r2SCAN+rVV10 run on clean GaAs(111)B-2×2, reaction In(CH3)3(g) → In(CH3)2* + CH3* (dissociative adsorption) at two atoms of one trimer (bare As and bare As), 1.66 nm² cell finished: zero-point vibrational contribution to the activation energy out of the adsorbed precursor state = 0.00 eV, zero-point vibrational contribution to the energy of the activated complex, relative to the separated reactants = 0.03 eV, change in the pre-reaction adsorption energy on including ZPE = 0.03 eV